First-principles data

* gaseous GeMe, name: methylgermanium: B2GP-PLYP-D3(BJ)//ωB97X-D3(BJ) (remark: not checked against measurements) vertical ionization energy 7.02 eV, adiabatic ionization energy 6.95 eV, vertical electron affinity 0.68 eV, adiabatic electron affinity 0.75 eV, anion vertical detachment energy 0.79 eV
* gaseous CH2BrI, name: bromoiodomethane: B2GP-PLYP-D3(BJ)//ωB97X-D3(BJ) vertical ionization energy 9.55 eV
* gaseous InCl(NMe3), name: chloro(trimethylamine)indium: ωB97M-V//ωB97X-D3(BJ) (remark: not checked against measurements) vertical ionization energy 8.16 eV, adiabatic ionization energy 7.78 eV, adiabatic electron affinity 0.12 eV, anion vertical detachment energy 0.23 eV
* gaseous Ga(PH3), name: (phosphine)gallium: CCSD(T)//ωB97X-D3(BJ) (remark: not checked against measurements) vertical ionization energy 5.48 eV, adiabatic ionization energy 5.35 eV, vertical electron affinity 0.21 eV, adiabatic electron affinity 0.33 eV, anion vertical detachment energy 0.39 eV
* gaseous Si(OMe)3, name: trimethoxosilicon: ωB97M-V//ωB97X-D3(BJ) (remark: not checked against measurements) vertical ionization energy 7.52 eV, adiabatic ionization energy 5.95 eV, vertical electron affinity 0.58 eV, adiabatic electron affinity 1.53 eV, anion vertical detachment energy 2.36 eV
* gaseous 2-C4F6, name: hexafluoro-2-butyne: PBE0-D3(BJ)//ωB97X-D3(BJ) vertical ionization energy 12.39 eV, adiabatic ionization energy 11.93 eV
* gaseous TaBr2, name: tantalum dibromide: r2SCAN-D4//ωB97X-D3(BJ) (remark: not checked against measurements; a ground state's spin is unsure) vertical ionization energy 7.85 eV, adiabatic ionization energy 7.52 eV, vertical electron affinity 1.24 eV, adiabatic electron affinity 1.39 eV, anion vertical detachment energy 1.45 eV
* gaseous Si2H5Cl, name: chlorodisilane: CCSD(T)//ωB97X-D3(BJ) vertical ionization energy 10.50 eV, adiabatic ionization energy 9.57 eV, adiabatic electron affinity 0.10 eV
* gaseous InCpMe2, name: (cyclopentadienyl)dimethylindium: ωB97M-V//ωB97X-D3(BJ) (remark: not checked against measurements) vertical ionization energy 7.99 eV, adiabatic ionization energy 7.42 eV, adiabatic electron affinity (the anion is rearranged) 0.53 eV, anion vertical detachment energy (the anion is rearranged) 1.53 eV
* gaseous Zr(SH), name: (sulfanyl)zirconium: PBE0-D3(BJ)//ωB97X-D3(BJ) (remark: not checked against measurements; a ground state's spin is unsure; the neutral has a lower form) vertical ionization energy 6.55 eV, adiabatic ionization energy 6.44 eV, vertical electron affinity 0.87 eV, adiabatic electron affinity (the anion is rearranged) 2.51 eV
* gaseous SiCl2Br, name: bromodichlorosilyl radical: CCSD(T)//ωB97X-D3(BJ) (remark: not checked against measurements) vertical ionization energy 8.95 eV, vertical electron affinity 2.00 eV, adiabatic electron affinity 2.99 eV, anion vertical detachment energy 3.80 eV
* gaseous Hf(NEt2)2, name: bis(diethylamido)hafnium: ωB97M-V//ωB97X-D3(BJ) (remark: not checked against measurements) vertical ionization energy 6.02 eV, adiabatic ionization energy (the cation is rearranged) 5.21 eV